| Formula | Case | Method | Workfunction [eV] |
|---|---|---|---|
| Ta3WS8 | 2D sheet | DFT (PBE) | 5.94 |